First-principles data

According to vdW-DF-cx, a nanosheet of vanadium(IV) selenide (VSe2) (P-3m1, trigonal) (4 layers) (remark: not the ground state) has a density of states within about 0.2 eV of the Fermi energy of 0.778 states/eV per atom, a spin polarization near the Fermi level of -0.30 % and a max. atomic spin moment m_s of 0.109 μB. At the EAM (force field) level, MoW (Pmmm, orthorhombic) shows an average volume per atom of 15.9 Å3/atom.